Crystal, Space group, Theory, Raman shift of the strongest line from 1500 to 3000 cm⁻¹ [cm⁻¹], Raman efficiency of the most intense line between 1500 and 3000 cm⁻¹ [10⁻⁹ per cm and steradian], "Total Raman dS/dΩ (non-LO modes, 1500–3000 cm⁻¹) [10⁻⁹ per cm and steradian]", Integrated intensity of the strongest Raman peak between 1500 and 3000 cm⁻¹ relative to the whole spectrum [%]
NaInH4, "I4_1/a, No. 88", r2SCAN, 1644, 1119.7, 1583.6, 45